Computed values

r2SCAN+rVV10 gives H3B3O3 (space group R3) a ρ of 1.34 g/cc, a formation energy ΔE_cp relative to the most competing phases of 121 meV per atom and a cohesive energy per atom of 5.17 eV atom⁻¹. r²SCAN gives BaTcRuB2 (space group I-4m2) a ρ of 6.44 g/cc, a cohesive energy per atom of 5.65 eV atom⁻¹ and an electronic density of states at the Fermi level N(E_F) of 0.561 per eV per atom. r2SCAN+rVV10 gives SbOCl (space group C2/m) a ρ of 4.41 g/cc, a formation energy ΔE_cp relative to the most competing phases of 16 meV per atom and a cohesive energy per atom of 3.64 eV atom⁻¹. Experiment gives SbOCl (P21/c) a density of 4.36 g/cm³ (single crystal, X-ray density from cell, X-ray diffraction). r²SCAN gives Pb2MgReO6 (space group Fm-3m) a ρ of 9.54 g/cc, a formation energy ΔE_cp relative to the most competing phases of 18 meV per atom, a cohesive energy per atom of 5.00 eV atom⁻¹ and an electronic density of states at the Fermi level N(E_F) of 0.32 per eV per atom. PBEsol gives BaPdH3 (space group I4/mcm) a ρ of 6.59 g/cc and an electronic density of states at the Fermi level N(E_F) of 0.20 per eV per atom. r²SCAN gives CaCu2SnSe4 (space group I222) a ρ of 5.06 g/cc and a cohesive energy per atom of 3.62 eV atom⁻¹. r2SCAN+rVV10 predicts that NaCa4LaN2 (space group R-3m) has a ρ of 2.54 g/cc, a formation energy ΔE_cp relative to the most competing phases of 60 meV per atom, a cohesive energy per atom of 3.66 eV atom⁻¹ and an electronic density of states at the Fermi level N(E_F) of 0.38 per eV per atom. r²SCAN predicts that PaCl5 (space group C2/m) (no spin) has a ρ of 3.42 g/cc and a cohesive energy per atom of 4.25 eV atom⁻¹. Experimentally, PaCl5 (monoclinic, C2/c) has a density of 3.74 g/cm³. r²SCAN gives CaAc2O3Te (space group C2/m) a ρ of 7.17 g/cc, a formation energy ΔE_cp relative to the most competing phases of 83 meV per atom and a cohesive energy per atom of 6.03 eV atom⁻¹. r²SCAN predicts that Li2LuCu2Si2 (space group R-3m) has a ρ of 5.58 g/cc, a formation energy ΔE_cp relative to the most competing phases of 29 meV per atom, a cohesive energy per atom of 3.95 eV atom⁻¹ and an electronic density of states at the Fermi level N(E_F) of 0.23 per eV per atom. vdW-DF3-opt2 predicts that Cs5Ag2Cl4 (space group I4/mmm) has a ρ of 4.68 g/cc, a formation energy ΔE_cp relative to the most competing phases of 38 meV per atom and an electronic density of states at the Fermi level N(E_F) of 0.11 per eV per atom. r²SCAN gives Ho2O3 (space group P-3m1) a ρ of 9.52 g/cc and a formation energy ΔE_cp relative to the most competing phases of 51 meV per atom. When Ho2O3 (Ia-3) is measured, the density is 8.41 g/cm³. r²SCAN gives KNaSb2S4 (space group P1) a ρ of 3.18 g/cc and a cohesive energy per atom of 3.17 eV atom⁻¹. PBEsol gives BaGaO(BO3) (space group P3) a ρ of 4.83 g/cc. r²SCAN predicts that scheelite-type TlReO4 has a ρ of 6.90 g/cc, a formation energy ΔE_cp relative to the most competing phases of -171 meV per atom and a cohesive energy per atom of 5.16 eV atom⁻¹. Experimentally, TlReO4 (phase not stated) has a density of 6.89 g/cm³. r2SCAN+rVV10 gives Sr3CaPt2 (space group P-4m2) a ρ of 6.14 g/cc, a formation energy ΔE_cp relative to the most competing phases of 26 meV per atom, a cohesive energy per atom of 4.06 eV atom⁻¹ and an electronic density of states at the Fermi level N(E_F) of 0.13 per eV per atom. r²SCAN gives ThO(CN2) (space group Cmcm) a ρ of 7.32 g/cc and a cohesive energy per atom of 6.89 eV atom⁻¹. r2SCAN+rVV10 predicts that 2H-MoS2 (space group P63/mmc) has a ρ of 4.90 g/cc, a formation energy ΔE_cp relative to the most competing phases of -259 meV per atom and a cohesive energy per atom of 5.04 eV atom⁻¹. In experiments on it, the density is 5.06 g/cm³ (molybdenite) and the cohesive energy is 5.13 eV per atom (heats of formation). r2SCAN+rVV10 predicts that Ba2PbO3 (space group Cm) has a ρ of 7.30 g/cc and a cohesive energy per atom of 5.00 eV atom⁻¹. r²SCAN gives WRuB2 (space group Amm2) a ρ of 12.68 g/cc, a formation energy ΔE_cp relative to the most competing phases of 153 meV per atom, a cohesive energy per atom of 6.88 eV atom⁻¹ and an electronic density of states at the Fermi level N(E_F) of 0.58 per eV per atom. r²SCAN gives Li2TlLuO4 (space group I-4m2) a ρ of 8.08 g/cc and a cohesive energy per atom of 4.80 eV atom⁻¹. PBEsol predicts that Rb2AgRhI6 (space group P-3m1) has a ρ of 4.99 g/cc. PBEsol gives CaPtH2 (space group P4/mmm) a ρ of 8.40 g/cc and an electronic density of states at the Fermi level N(E_F) of 0.23 per eV per atom. r2SCAN+D4 predicts that Cu2ZrBr3Cl3 (space group R3) has a ρ of 4.14 g/cc and a formation energy ΔE_cp relative to the most competing phases of 49 meV per atom. r²SCAN gives PbTi2O5 (space group Pmmn) a ρ of 5.78 g/cc, a formation energy ΔE_cp relative to the most competing phases of 39 meV per atom and a cohesive energy per atom of 6.10 eV atom⁻¹. r²SCAN predicts that ordered Ba0.875Ca0.125 (space group Im-3m) has a ρ of 3.37 g/cc, a cohesive energy per atom of 2.03 eV atom⁻¹ and an electronic density of states at the Fermi level N(E_F) of 1.08 per eV per atom. r²SCAN gives SrCaCu2 (space group P63mc) a ρ of 3.67 g/cc, a formation energy ΔE_cp relative to the most competing phases of 8 meV per atom, a cohesive energy per atom of 3.00 eV atom⁻¹ and an electronic density of states at the Fermi level N(E_F) of 0.53 per eV per atom. r²SCAN predicts that ScV3O9 (space group R32) has a ρ of 2.56 g/cc, a formation energy ΔE_cp relative to the most competing phases of 24 meV per atom and a cohesive energy per atom of 6.12 eV atom⁻¹. r²SCAN gives Li3Pt2Bi2 (space group P-4m2) a ρ of 10.44 g/cc, a cohesive energy per atom of 3.48 eV atom⁻¹ and an electronic density of states at the Fermi level N(E_F) of 0.37 per eV per atom. r²SCAN gives ScNbB4 (space group Immm) a ρ of 5.30 g/cc, a formation energy ΔE_cp relative to the most competing phases of -27 meV per atom, a cohesive energy per atom of 6.83 eV atom⁻¹ and an electronic density of states at the Fermi level N(E_F) of 0.13 per eV per atom. r2SCAN+D4 gives TeCl3F3 (space group R3m) a ρ of 2.80 g/cc. r2SCAN+rVV10 predicts that KAsS2 (space group C2/c) has a ρ of 2.69 g/cc, a formation energy ΔE_cp relative to the most competing phases of 36 meV per atom and a cohesive energy per atom of 3.28 eV atom⁻¹.